HfZrN2O (No. 107) was studied in r2SCAN, where its energy of mixing from Zr2N2O and Hf2N2O in the I4/mmm structure equals 1.493 meV/atom.